Calculated properties

Task: estimate the r²SCAN+U result for ScCoNiF₇ (space group P2₁/c).
Answer: calculated smallest direct gap 3.89 eV